Simulation summary

- MoTi7Ca32N32 (P1), (111)-oriented surface: PBEsol E_surf 1.05 J m⁻²
- Ga2TlSm5 (I4/mcm), (112)-oriented surface: r²SCAN E_surf 1.02 J m⁻²
- Cu2BeGeTe4 (I-4), (112) surface: r2SCAN+rVV10 (remark: may be polar) E_surf 0.56 J m⁻²
- monoclinic BiBa2SbO6, (111)-oriented surface: r2SCAN+rVV10 E_surf 0.89 J m⁻²
- GaY2As (Cmcm), (101)-oriented surface: r2SCAN+rVV10 E_surf 1.11 J m⁻²
- Ga2La13 (P-1), (131)-oriented surface: r²SCAN E_surf 0.74 J m⁻²
- GaCo4Mn3 (Im-3m), (110)-oriented surface: r²SCAN E_surf 2.19 J m⁻²
- TaNb6Au (Pm-3), (321) surface: r²SCAN E_surf 2.47 J m⁻²
- ScBi3O6 (Ia-3), (111)-oriented surface: r²SCAN E_surf 0.18 J m⁻²
- IrMn3Ta2 (P6_3/mmc), (11-20)-oriented surface: r²SCAN E_surf 2.50 J m⁻²
- In3BiTe3 (Cm), (11-3)-oriented surface: r2SCAN+rVV10 E_surf 0.43 J m⁻²
- Bi2AuLa (P4/nmm), (113)-oriented surface: r2SCAN+rVV10 E_surf 0.86 J m⁻²
- Nb12MnBi3O36 (P1), (100)-oriented surface: r²SCAN (remark: perhaps lowered by a distortion) E_surf 0.80 J m⁻²
- Lu3Ge4 (Cmcm), (112) surface: r²SCAN E_surf 1.09 J m⁻²
- MoBaSiO6 (Fddd), (131)-oriented surface: r²SCAN (remark: perhaps lowered by a distortion) E_surf 0.63 J m⁻²
- ZnTa4B (P4/mcc), (110)-oriented surface: PBEsol E_surf 2.91 J m⁻²
- SnBaTeO6 (P312), (11-22)-oriented surface: r²SCAN E_surf 0.92 J m⁻²
- Ba4Sn3O10 (I4/mmm), (001) surface: r²SCAN E_surf 0.53 J m⁻²
- beta-Al3Dy (R-3m), (01-15)-oriented surface: PBEsol E_surf 1.44 J m⁻²
- AlNbTiC (P-3m1), (10-10)-oriented surface: r²SCAN E_surf 2.14 J m⁻²
- Ge3TeSe2 (P3m1), (10-12)-oriented surface: r2SCAN+D4 E_surf 0.31 J m⁻²
- selenium tetrafluoride (P2_12_12_1), (102)-oriented surface: r2SCAN+rVV10 (remark: perhaps lowered by a distortion) E_surf 0.26 J m⁻²
- Sr2IrAl (Amm2), (001) surface: r²SCAN E_surf 0.37 J m⁻²
- Mg3Al2 (P4132), (520) surface: r²SCAN E_surf 0.83 J m⁻²
- Sn7Be8TiAs12P4 (P1), (100)-oriented surface: r²SCAN (remark: may be polar) E_surf 0.92 J m⁻²
- BaBr4 (P-1), (01-1)-oriented surface: r2SCAN+rVV10 E_surf 0.21 J m⁻²
- CuSbSe (Pnma), (301) surface: r²SCAN E_surf 0.33 J m⁻²
- Co7Ge8WTe8 (P1), (010)-oriented surface: r²SCAN E_surf 0.74 J m⁻²
- Cr2V2C3 (C2/m), (101)-oriented surface: r²SCAN E_surf 1.95 J m⁻²
- Au2CdSn (Pm), (10-1) surface: r²SCAN E_surf 0.62 J m⁻²
- Chevrel-phase Mo3S4, (11-20)-oriented surface: r²SCAN E_surf 0.55 J m⁻²
- Zr5NiSn3 (P63/mcm), (10-10) surface, no spin: PBEsol E_surf 1.51 J m⁻²